Computed values

r2SCAN predicts that the point defect Cr_{Fe} in a sheet of Ga2Fe2S5 (1-in-8 replacement) (remark: not the ground state; doubtful: the cells may be in different spin or electronic states, so their differences needn't come from the stated change) has a DOS within ~0.4 eV of E_F of 0.431 states/eV per atom.
r2SCAN gives the (0001) surface of trigonal Ga3Fe2 in P-3m1, no. 164 (film 14.6 angstroms in thickness) a workfunction of 4.82 eV.
HSEsol gives the (11-20) surface of rhombohedral BiInSe2 in R3m, no. 160 (film 4.2 angstroms in thickness) (remark: doubtful: it includes the strain energy of another functional's geometry) a surface energy of 0.25 J m-2.
rVV10 predicts that a 2D form of monoclinic Mo4S5Se2Te in Pm, no. 6 (3L) has a cleavage energy of 0.50 J m-2.
HSE06 predicts that a neutral Al vacancy (14-fold site) in LuFe4Al8 in I4/mmm (26-atom cell, from the pure elements) (remark: doubtful: it includes the strain energy of another functional's geometry) has an E_f of 1.98 eV.
PBEsol predicts that the point defect Ga_{Nb} in alpha-Pd3Nb (1-in-9 replacement) has a substitution energy E_sub of 0.03 eV.
optB88-vdW gives L12 AgPt3 in Pm-3m, no. 221 (remark: doubtful) a mean Fermi speed of 3.937 10⁵ m/s.
PBEsol gives trigonal NiIr7Fe4 in P-3m1, no. 164 a single-crystal elastic constant C13 of 134.2 GPa, a single-crystal elastic constant C33 of 544.8 GPa, a single-crystal elastic constant C44 of 147.2 GPa, a maximum site-projected spin moment of 2.297 Bohr magnetons and a Voigt-Reuss-Hill Poisson ratio ν_VRH of 0.245.
r2SCAN+D3(BJ)-ATM+SOC gives the point defect Ag_{Zn} in cubic Zn4ScCa in F-43m, no. 216 (1-in-16 replacement) a DOS within ~0.4 eV of E_F of 0.491 states/eV per atom.
LDA gives the point defect W_{Ti} (next to 8 Al and 4 Ti) in monoclinic Al4AgTi3 in P2/m, no. 10 (16.7% W substitution) a DOS within ~0.4 eV of E_F of 0.655 states/eV per atom.
rMS-RPBEl gives monoclinic LaTaO4 in P21/c (remark: doubtful: it includes the strain energy of another functional's geometry) an enthalpy of formation of -3.07 eV atom⁻¹.
MACE-MPA-0+D3(BJ) (machine-learned potential) gives Y6TaNbO14 in C2 a cell volume per atom of 13.5 Å3/atom.